First-principles data

Task: estimate the PBEsol result for the neutral Ca vacancy (V_Ca) in CaRuPd2Ga4 (R-3m, #166) (supercell of 32 atoms).
Answer: density of states within about 0.4 eV of the Fermi level 0.394 states/eV per atom

Task: estimate the TM result for TaW2MoP4 (P-6m2, #187).
Answer: density of states within about 0.4 eV of the Fermi level 0.402 states/eV per atom